Zr2Zn2In (P4/mbm) by r2SCAN meta-GGA -> optical dielectric constant (real part, 633 nm) 5.3, ε2 at 633 nm 19
triclinic Li2FeCrO4 (#2) by r2SCAN+U -> volume per atom 8.9 Å3/atom
orthorhombic Ba2Pd3As3 (#71) by r2SCAN meta-GGA -> maximum ρλ over the transport axes 42.0 ×10⁻¹⁶ Ω m²
SrCa3Au4 (P4/mmm) by r2SCAN meta-GGA -> average interband contribution to Im(ε) in the 800–2500 nm range 4.8